Simulation summary

## Zr2TiC2 (space group P4/mbm)
r²SCAN results
ρ_calc: 6.452 g/cm³
mean NN distance: 2.317 Å
cell parameter a: 6.298 Å
cell parameter along the c axis: 3.301 Å
mean distance d_avg of the 9 nearest atoms from the C site: 2.511 Å

## Pb3CdS2Se2 (space group R3m), -1.5% biaxial strain in the (11-20) plane
r²SCAN+rVV10 results
remark: doubtful
electron effective mass m*: 0.18 m0

## strontium orthoplumbate (space group I4/mmm)
revTPSS results
electron effective mass m*: 0.38 m0

## Ta4AlW5 (space group P4/mmm), +2.4% biaxial strain in the (100) plane
r²SCAN+SOC results
DOS within ~0.2 eV of E_F: 0.664 states/eV per atom

## Ti3GaC (space group Pm-3m)
PBEsol results
volume: 14.0 Å³ per atom

## RbYbSe2 (space group P6_3/mmc)
PBEsol results
volume: 28.6 Å³ per atom

## PdAu2 (space group C2/m), -2.4% uniaxial strain along [010]
r²SCAN results
cell parameter a: 9.065 Å
unit-cell parameter b: 3.974 Å
cell parameter along the c axis: 5.807 Å
ρ_calc: 16.67 g/cm³
mean NN distance: 2.830 Å
shortest bond length from Pd to its first coordination sphere: 2.821 Å

## Zr8SiC3 (space group R-3m), at 8 GPa
r²SCAN results
volume: 17.7 Å³ per atom

## CaMnF6 (space group P312)
PBEsol results
remark: doubtful
hole eff. mass (directional harmonic avg.): 5.625 m0

## NaLi2YP2 (space group P-3m1)
r²SCAN results
volume: 17.5 Å³ per atom

## Co6HfGe4 (space group P-6m2)
r²SCAN results
C33: 305.1 GPa
C44: 107.4 GPa
isotropic Poisson ratio (VRH): 0.310
v_L (polycrystal): 5.734 km/s
shear sound speed (polycrystalline): 3.008 km/s
elastic Debye temperature θ_D: 430.6 K

## Ta2Si3 (space group C2/m)
BEEF-vdW results
remark: doubtful: it includes the strain energy of another functional's geometry
formation energy from the elements: -0.28 eV/atom